At the r2SCAN+SOC level, the (110) surface of V3Ru (Fm-3m) (10.4 Å film) shows a surface formation energy of 3.03 J/m2.